Q: What does transition-state theory on CCSD(T)//PBE0-D3(BJ) give for the gas-phase reaction SiH3Me + H2O → SiH3(OH) + CH4 (remark: not checked against measurements; the barrier from the reactants' complex may be much higher)?
A: The log10 of the reaction frequency per molecule (s⁻¹) in 100 Pa of co-reactant at 200 °C is -18.9, the log10 of the reaction frequency per molecule (s⁻¹) in 100 Pa of co-reactant at 300 °C is -15.0 and the log10 of the reaction frequency per molecule (s⁻¹) in 100 Pa of co-reactant at 400 °C is -12.3.

Task: estimate the transition-state theory on ωB97M-V//PBE0-D3(BJ) result for the gas-phase reaction Si3H8 + NH3 → SiH(SiH3)2(NH2) + H2 (remark: not checked against measurements; the barrier from the reactants' complex may be much higher).
Answer: log10 of the reaction frequency per molecule (s⁻¹) in 100 Pa of co-reactant at 200 °C -14.9, log10 of the reaction frequency per molecule (s⁻¹) in 100 Pa of co-reactant at 300 °C -11.8 and log10 of the reaction frequency per molecule (s⁻¹) in 100 Pa of co-reactant at 400 °C -9.7

Q: What does transition-state theory on PBE0-D3(BJ) give for the gas-phase reaction V(OtBu)4 + NH3 → V(NH2)(OtBu)3 + tBuOH (remark: not checked against measurements; the barrier from the reactants' complex may be much higher)?
A: The log10 of the reaction frequency per molecule (s⁻¹) in 100 Pa of co-reactant at 200 °C is -6.7, the log10 of the reaction frequency per molecule (s⁻¹) in 100 Pa of co-reactant at 300 °C is -5.1 and the log10 of the reaction frequency per molecule (s⁻¹) in 100 Pa of co-reactant at 400 °C is -4.0.

Task: estimate the transition-state theory on r2SCAN-D4//PBE0-D3(BJ) result for the gas-phase reaction Ru(Me-amd)3 + H2O → Ru(OH)(Me-amd)2 + HMe-amd (Me-amd: N,N'-dimethylacetamidinato) (remark: not checked against measurements; the saddle lies below the separated products; the barrier from the reactants' complex may be much higher).
Answer: log10 of the reaction frequency per molecule (s⁻¹) in 100 Pa of co-reactant at 200 °C -0.9, log10 of the reaction frequency per molecule (s⁻¹) in 100 Pa of co-reactant at 300 °C 0.4 and log10 of the reaction frequency per molecule (s⁻¹) in 100 Pa of co-reactant at 400 °C 0.7

Task: estimate the transition-state theory on CCSD(T)//PBE0-D3(BJ) result for the gas-phase reaction Si(nPr)Cl3 + H2O → Si(nPr)Cl2(OH) + HCl (remark: not checked against measurements; the barrier from the reactants' complex may be much higher).
Answer: log10 of the reaction frequency per molecule (s⁻¹) in 100 Pa of co-reactant at 200 °C -7.4, log10 of the reaction frequency per molecule (s⁻¹) in 100 Pa of co-reactant at 300 °C -5.8 and log10 of the reaction frequency per molecule (s⁻¹) in 100 Pa of co-reactant at 400 °C -4.6

Task: estimate the transition-state theory on ωB97M(2)//ωB97M-V result for the gas-phase reaction In(NMe2)3 + H2S → In(NMe2)2(SH) + HNMe2 (remark: not checked against measurements; the reactants first form a complex; the barrier from the reactants' complex may be much higher).
Answer: log10 of the reaction frequency per molecule (s⁻¹) in 100 Pa of co-reactant at 200 °C 4.7, log10 of the reaction frequency per molecule (s⁻¹) in 100 Pa of co-reactant at 300 °C 4.2 and log10 of the reaction frequency per molecule (s⁻¹) in 100 Pa of co-reactant at 400 °C 4.0

Task: estimate the transition-state theory on PBE0-D3(BJ) result for the gas-phase reaction Zr(OMe)4 + HF → ZrF(OMe)3 + MeOH (remark: not checked against measurements; the reactants first form a complex; the barrier from the reactants' complex may be much higher; at the collision or kT/h limit).
Answer: log10 of the reaction frequency per molecule (s⁻¹) in 100 Pa of co-reactant at 300 °C 6.9

Q: What does transition-state theory on r2SCAN-D4//PBE0-D3(BJ) give for the gas-phase reaction Nb(NMe2)5 + H2 → NbH(NMe2)4 + HNMe2 (remark: not checked against measurements)?
A: The log10 of the reaction frequency per molecule (s⁻¹) in 100 Pa of co-reactant at 200 °C is -5.6, the log10 of the reaction frequency per molecule (s⁻¹) in 100 Pa of co-reactant at 300 °C is -4.0 and the log10 of the reaction frequency per molecule (s⁻¹) in 100 Pa of co-reactant at 400 °C is -2.8.

Q: What does transition-state theory on PBE0-D3(BJ) give for the gas-phase reaction W(NtBu)2(NMe2)2 + HF → W(NtBu)2F(NMe2) + HNMe2 (remark: not checked against measurements; the reactants first form a complex; the barrier from the reactants' complex may be much higher)?
A: The log10 of the reaction frequency per molecule (s⁻¹) in 100 Pa of co-reactant at 200 °C is 4.5, the log10 of the reaction frequency per molecule (s⁻¹) in 100 Pa of co-reactant at 300 °C is 4.0 and the log10 of the reaction frequency per molecule (s⁻¹) in 100 Pa of co-reactant at 400 °C is 3.7.

Task: estimate the transition-state theory on ωB97M-V//PBE0-D3(BJ) result for the gas-phase reaction Rh(MeCp)(cod) + NH3 → Rh(NH2)(cod) + MeCpH (cod: 1,5-cyclooctadiene) (remark: not checked against measurements; the saddle lies below the separated products; the barrier from the reactants' complex may be much higher).
Answer: log10 of the reaction frequency per molecule (s⁻¹) in 100 Pa of co-reactant at 200 °C -15.2, log10 of the reaction frequency per molecule (s⁻¹) in 100 Pa of co-reactant at 300 °C -12.2 and log10 of the reaction frequency per molecule (s⁻¹) in 100 Pa of co-reactant at 400 °C -10.1

Q: What does transition-state theory on r2SCAN-D4//PBE0-D3(BJ) give for the gas-phase reaction VO(OiPr)3 + HF → VOF(OiPr)2 + iPrOH (remark: not checked against measurements; the barrier from the reactants' complex may be much higher)?
A: The log10 of the reaction frequency per molecule (s⁻¹) in 100 Pa of co-reactant at 200 °C is 2.5, the log10 of the reaction frequency per molecule (s⁻¹) in 100 Pa of co-reactant at 300 °C is 2.6 and the log10 of the reaction frequency per molecule (s⁻¹) in 100 Pa of co-reactant at 400 °C is 2.7.

Task: estimate the transition-state theory on r2SCAN-D4//PBE0-D3(BJ) result for the gas-phase reaction MoF5 + NH3 → MoF4(NH2) + HF (remark: not checked against measurements; the reactants first form a complex; the barrier from the reactants' complex may be much higher).
Answer: log10 of the reaction frequency per molecule (s⁻¹) in 100 Pa of co-reactant at 200 °C 2.4, log10 of the reaction frequency per molecule (s⁻¹) in 100 Pa of co-reactant at 300 °C 2.4 and log10 of the reaction frequency per molecule (s⁻¹) in 100 Pa of co-reactant at 400 °C 2.3

Task: estimate the transition-state theory on ωB97M(2)//PBE0-D3(BJ) result for the gas-phase reaction Sn(OEt)4 + HF → SnF(OEt)3 + EtOH (remark: not checked against measurements; the saddle lies below the separated products; the reactants first form a complex; the barrier from the reactants' complex may be much higher).
Answer: log10 of the reaction frequency per molecule (s⁻¹) in 100 Pa of co-reactant at 200 °C 5.6, log10 of the reaction frequency per molecule (s⁻¹) in 100 Pa of co-reactant at 300 °C 5.1 and log10 of the reaction frequency per molecule (s⁻¹) in 100 Pa of co-reactant at 400 °C 4.7

Task: estimate the transition-state theory on PBE0-D3(BJ) result for the gas-phase reaction Mg(NMe2)2 + NH3 → Mg(NH2)(NMe2) + HNMe2 (remark: not checked against measurements; the saddle lies below the separated products; the reactants first form a complex; the barrier from the reactants' complex may be much higher; at the collision or kT/h limit).
Answer: log10 of the reaction frequency per molecule (s⁻¹) in 100 Pa of co-reactant at 400 °C 6.9

Q: What does transition-state theory on ωB97M(2)//PBE0-D3(BJ) give for the gas-phase reaction PdCp(allyl) + H2 → PdCpH + propene (remark: not checked against measurements; oxidative addition wasn't searched)?
A: The log10 of the reaction frequency per molecule (s⁻¹) in 100 Pa of co-reactant at 200 °C is -11.8, the log10 of the reaction frequency per molecule (s⁻¹) in 100 Pa of co-reactant at 300 °C is -8.9 and the log10 of the reaction frequency per molecule (s⁻¹) in 100 Pa of co-reactant at 400 °C is -6.9.

Task: estimate the transition-state theory on ωB97M-V//PBE0-D3(BJ) result for the gas-phase reaction ZnF2 + H2S → ZnF(SH) + HF (remark: not checked against measurements; the reactants first form a complex; the barrier from the reactants' complex may be much higher).
Answer: log10 of the reaction frequency per molecule (s⁻¹) in 100 Pa of co-reactant at 200 °C 4.8, log10 of the reaction frequency per molecule (s⁻¹) in 100 Pa of co-reactant at 300 °C 4.6 and log10 of the reaction frequency per molecule (s⁻¹) in 100 Pa of co-reactant at 400 °C 4.5

Q: What does transition-state theory on r2SCAN-D4//PBE0-D3(BJ) give for the gas-phase reaction ZnH2 + HF → ZnHF + H2 (remark: not checked against measurements; the barrier from the reactants' complex may be much higher)?
A: The log10 of the reaction frequency per molecule (s⁻¹) in 100 Pa of co-reactant at 200 °C is 2.8, the log10 of the reaction frequency per molecule (s⁻¹) in 100 Pa of co-reactant at 300 °C is 3.1 and the log10 of the reaction frequency per molecule (s⁻¹) in 100 Pa of co-reactant at 400 °C is 3.3.

Task: estimate the transition-state theory on ωB97M-V//PBE0-D3(BJ) result for the gas-phase reaction Co(iPr-amd)3 + H2O → Co(OH)(iPr-amd)2 + HiPr-amd (iPr-amd: N,N'-diisopropylacetamidinato) (remark: not checked against measurements; spin-contaminated; the products need a change of spin; the barrier from the reactants' complex may be much higher).
Answer: log10 of the reaction frequency per molecule (s⁻¹) in 100 Pa of co-reactant at 200 °C -7.3, log10 of the reaction frequency per molecule (s⁻¹) in 100 Pa of co-reactant at 300 °C -5.6 and log10 of the reaction frequency per molecule (s⁻¹) in 100 Pa of co-reactant at 400 °C -4.5

Task: estimate the transition-state theory on PBE0-D3(BJ) result for the gas-phase reaction TiBr4 + H2S → TiBr3(SH) + HBr (remark: not checked against measurements; the barrier from the reactants' complex may be much higher).
Answer: log10 of the reaction frequency per molecule (s⁻¹) in 100 Pa of co-reactant at 200 °C -4.8, log10 of the reaction frequency per molecule (s⁻¹) in 100 Pa of co-reactant at 300 °C -3.4 and log10 of the reaction frequency per molecule (s⁻¹) in 100 Pa of co-reactant at 400 °C -2.3

Task: estimate the transition-state theory on PBE0-D3(BJ) result for the gas-phase reaction SiMe(OMe)3 + H2O → Si(OH)(OMe)3 + CH4 (remark: not checked against measurements; the barrier from the reactants' complex may be much higher).
Answer: log10 of the reaction frequency per molecule (s⁻¹) in 100 Pa of co-reactant at 200 °C -16.6, log10 of the reaction frequency per molecule (s⁻¹) in 100 Pa of co-reactant at 300 °C -13.5 and log10 of the reaction frequency per molecule (s⁻¹) in 100 Pa of co-reactant at 400 °C -11.2

Task: estimate the transition-state theory on PBE0-D3(BJ) result for the gas-phase reaction SnEt4 + H2O → SnEt3(OH) + C2H6 (remark: not checked against measurements; the barrier from the reactants' complex may be much higher).
Answer: log10 of the reaction frequency per molecule (s⁻¹) in 100 Pa of co-reactant at 200 °C -12.1, log10 of the reaction frequency per molecule (s⁻¹) in 100 Pa of co-reactant at 300 °C -9.5 and log10 of the reaction frequency per molecule (s⁻¹) in 100 Pa of co-reactant at 400 °C -7.7

Q: What does transition-state theory on PBE0-D3(BJ) give for the gas-phase reaction Fe(dmap)2 + H2O → Fe(OH)(dmap) + Hdmap (dmap: 1-dimethylamino-2-propoxo) (remark: not checked against measurements; the saddle lies below the separated products; a ground state's spin is unsure; the reactants first form a complex; the barrier from the reactants' complex may be much higher)?
A: The log10 of the reaction frequency per molecule (s⁻¹) in 100 Pa of co-reactant at 200 °C is 4.0, the log10 of the reaction frequency per molecule (s⁻¹) in 100 Pa of co-reactant at 300 °C is 4.5 and the log10 of the reaction frequency per molecule (s⁻¹) in 100 Pa of co-reactant at 400 °C is 4.2.

Task: estimate the transition-state theory on PBE0-D3(BJ)//ωB97M-V result for the gas-phase reaction Al(acac)3 + H2O → Al(OH)(acac)2 + Hacac (acac: acetylacetonato) (remark: not checked against measurements; the barrier from the reactants' complex may be much higher).
Answer: log10 of the reaction frequency per molecule (s⁻¹) in 100 Pa of co-reactant at 200 °C -6.7, log10 of the reaction frequency per molecule (s⁻¹) in 100 Pa of co-reactant at 300 °C -5.1 and log10 of the reaction frequency per molecule (s⁻¹) in 100 Pa of co-reactant at 400 °C -3.9

Q: What does transition-state theory on ωB97M(2)//ωB97M-V give for the gas-phase reaction Se(OtBu)2 + NH3 → Se(NH2)(OtBu) + tBuOH (remark: not checked against measurements; the barrier from the reactants' complex may be much higher)?
A: The log10 of the reaction frequency per molecule (s⁻¹) in 100 Pa of co-reactant at 200 °C is -15.3, the log10 of the reaction frequency per molecule (s⁻¹) in 100 Pa of co-reactant at 300 °C is -12.3 and the log10 of the reaction frequency per molecule (s⁻¹) in 100 Pa of co-reactant at 400 °C is -10.1.